r²SCAN run on bixbyite In2O3 (space group Ia-3), C on O's site next to interstitial H, charge -1, C1 symmetry, atom: the defect's H, with 1 C as neighbours finished: largest principal self-force constant with all other atoms frozen = 31.9 eV/Å², intermediate principal value of the onsite force-constant tensor Φ_ii (all other atoms clamped) = 3.08 eV/Å², on-site force constant along the softest direction (all other atoms fixed) = 1.49 eV/Å², H − D isotopic difference in harmonic zero-point vibrational energy (ZPVE) = 79 meV
scalar-relativistic r²SCAN run on an isolated pair of neutral Sc and Se atoms, lowest electronic state found, spin-unrestricted finished: number of excess majority-spin electrons at a distance of 0.25 Å = 1, number of excess majority-spin electrons at a distance of 0.3 Å = 1, number of excess majority-spin electrons at a distance of 0.35 Å = 1, number of excess majority-spin electrons at a distance of 0.4 Å = 1, number of excess majority-spin electrons at a distance of 0.45 Å = 1, number of excess majority-spin electrons at a distance of 0.5 Å = 1
r²SCAN+rVV10 with HSE06 band edges run on α-GeTe (space group R3m, rhombohedral), Mg interstitial, chemical potentials referenced to the elemental phases (remark: a lower state may be missing; not checked against measurements) finished: formation energy (E_F = E_g/2) = 0.46 eV, lowest-formation-energy charge state at midgap = 2 e
transition-state theory on r²SCAN+rVV10 run on amorphous SiO2 with 4.1×10¹⁴ OH/cm², reaction [C2H2N3]* + Ru(tmm)(CO)3 → [C2H2N3]Ru(tmm)(CO)2* + CO (Ru(tmm)(CO)3 = tricarbonyl(trimethylenemethane)ruthenium) at a full inhibitor layer of 1,2,4-triazole (bound by triazole + OH* → C2H2N3* + H2O; 3.4 per nm²), supercell area 1.45 nm², p_gas = 10 Pa (remark: not checked against measurements; an unconfirmed saddle; one patch of a glass that a learned potential made; the slab has a lower form; with estimated vibrations) finished: log10(net TOF / s⁻¹) at 150 °C, without competing reactions = -17.0, log10(net TOF / s⁻¹) at 250 °C, without competing reactions = -14.1, log10(net TOF / s⁻¹) at 350 °C, without competing reactions = -12.1
transition-state theory on ωB97M-V//r²SCAN+rVV10 run on amorphous Al2O3 with 7.2×10¹⁴ OH/cm², reaction C2H5S* + H* → EtSH at a full inhibitor layer of ethanethiol (bound by EtSH + OH* → C2H5S* + H2O; 4.5 per nm²), 1.11 nm² supercell (remark: r2SCAN+rVV10 missed its lab check on layers' densities and losses; an unconfirmed saddle; one patch of a glass that a learned potential made; the slab has a lower form; with estimated vibrations) finished: log10(net TOF / s⁻¹) at 150 °C, without competing reactions = -3.7, log10(net TOF / s⁻¹) at 250 °C, without competing reactions = 0.3, log10(net TOF / s⁻¹) at 350 °C, without competing reactions = 3.0, log10(net TOF / s⁻¹) at 450 °C, without competing reactions = 4.9
PBEsol ΔSCF on r²SCAN+rVV10 geometries run on bare Cu(111) surface, N atom (bonded to 3 Si, and to Cu of the surface) of intact adsorbed trisilylamine, θ = 1.14 nm⁻² (remark: not checked against measurements) finished: ΔE_B(N 1s) relative to N bound to 3 Si in SiH3(NSi2H6)(g), with the adsorbate-free work function φ added to the Fermi-referenced E_B = -1.14 eV
rev-vdW-DF2 run on pseudomorphic Al film on Ta(100) (remark: the same calculation in r2SCAN+rVV10 missed its lab check on wetting) finished: film growth energy per atom for ML 1 with unstrained bulk metal as the reference (negative sign = wetting) = -1.23 eV, ΔE per atom for adding monolayer 2 from unstrained bulk metal = 0.18 eV, ΔE per atom for adding monolayer 3 from unstrained bulk metal = -0.13 eV, Δγ for the first monolayer, bulk-metal reference = -1.81 J/m2, E_b per atom at 1 ML vs. free atoms (positive = bound) = 4.57 eV, energy per film atom to move the first monolayer from on top of the substrate to just below its top layer = 1.41 eV
HSE06 on r²SCAN geometries run on 4H-SiC (P63mc) doped with phosphorus to 3.0×10²¹ cm⁻³ (6.25% of the silicon sites), periodically repeated neutral dopants, k site coordinated by 4 C, r2SCAN lattice constants of the pristine host, site symmetry 3m, no SOC (remark: not checked against measurements; another form is close in energy, and other methods may prefer it) finished: M_rms·V_cell for dopant scattering of electrons (q = 1.18 Å⁻¹, states 0.00 eV from E_c) = 20 eV Å³
ωB97X-D3(BJ) run on the gas-phase ligand exchange TiI4 + AlH(CH3)2 → TiHI3 + Al(CH3)2I finished: entropy of reaction at 298 K and 1 bar = 25.8 J/(mol K), ΔZPE_rxn = 1.0 kJ/mol
HSE06 ΔSCF on r²SCAN+rVV10 geometries run on AlN(10-10), with one NH2 on each top Al and one H on each top N, Al atom (in C2H5Al; bonded to C, and to 3 N of the surface) of the adsorbed product of the step N-H* + N-AlEt2* → (N)2AlEt* + C2H6 (earlier: AlEt3 monomer binds at N-H and loses Et as C2H6), coverage 1.08 per nm² (remark: not checked against measurements; the product may have lower forms) finished: Al 2p3/2 core-electron binding energy shift (ΔCEBE) from Al attached to 3 C in gaseous Al(C2H5)3 = -1.47 eV
r²SCAN run on polar orthorhombic (space group No. 29, Pca2_1) HfO2 containing W on 6.25% of cation sites and compensating cation-site vacancies on 3.12% of cation sites, stress-free boundary conditions, one quasirandom Hf29W2O64 simulation cell, whole-cell polarization switching that swaps polar and spacer layers (remark: the same calculation in r2SCAN+rVV10 missed its lab check; real films switch at far lower fields) finished: intrinsic E_c from the steepest slope of the path (forward) = 18.9 MV/cm, intrinsic coercive field from the maximum slope of the switching path, backward = 13.9 MV/cm
PBEsol on HSE06 geometries run on La-doped HfO2/SiO2 on Si(001), model's 2 Si atoms bonded to two Si, one H and one O in the Si in a stack (remark: atoms' shifts narrowly missed their lab check; one small model of the interface; the frozen core made Si's shifts 12% too large in test molecules) finished: mean initial-state Si 2p binding energy shift relative to the average in the Si interior = 0.42 eV, lowest value of the initial-state Si 2p core-level shift (CLS) with the mean line inside the Si taken as zero = 0.40 eV, max. initial-state Si 2p BE shift (vs. mean BE in the Si interior) = 0.43 eV
r²SCAN + Boltzmann transport with a constant relaxation time run on L10 AgSbTe2, r2SCAN-optimized geometry (remark: this method missed its lab check on Hall coefficients for a constant mean free path; without dispersion, so weakly bound layers or chains may lie too far apart; the lattice has imaginary phonons at 295 K in one or more functionals; the mean Hall coefficient's sign depends on the scattering that is assumed; may not be converged) finished: ordinary Hall effect (OHE) coefficient in a weak a-axis magnetic field at 295 K (negative for electrons) = -1.35 ×10⁻¹⁰ m³/C, low-field ordinary R_H (295 K, H ∥ c) = -1.14 ×10⁻¹⁰ m³/C, ordinary R_H at 295 K (low-field limit, directional average, negative if electron-like) = -1.28 ×10⁻¹⁰ m³/C
r²SCAN run on an extra Cl atom in amorphous Ti37Al27C36, in one cell, at the most stable site, with nearby atoms Ti 2.41, Al 2.43, Ti 2.56, Ti 2.67, Ti 3.06 Å away (remark: a learned potential made the glass) finished: AIM charge of Cl = -0.96 e, approximate V̄_Cl per atom = 12.5 Å3, maximum atomic displacement in the host (occurring for Al) = 1.46 Å
DD-r²SCAN run on wurtzite GaN, N vacancy paired with substitutional As on the N site, lowest formation energy configuration for each q (remark: not checked against measurements) finished: trap level E_t − E_v (-1/0) = 3.12 eV, dε(0/-1)/dP, referenced to the VBM = 5 meV/GPa, ∂(E_CBM − ε(0/-1))/∂P = 33 meV/GPa
HSE06 run on diamond cubic Si (space group Fd-3m, cubic), Zn interstitial, charge +1, spin 1/2, about Td symmetry, nucleus: Si with 4 Si at 2.36 to 2.42 Å and 1 Zn at 2.47 Å, 2.47 Å from the atom with the most spin, mean of 4 alike (remark: probably depends on the cell's size) finished: spin density integrated over the atom's Voronoi cell = 0.024 electrons, s-orbital spin population in the atom's PAW sphere = 0.006 electrons, PAW-sphere p spin population of the atom = -0.003 electrons, d contribution to the site's PAW-sphere spin magnetisation = 0.007 electrons